First-principles data

DFT-PBEsol gives K2LuInO4 in P2/m a calculated minimum direct band gap of 2.368 eV.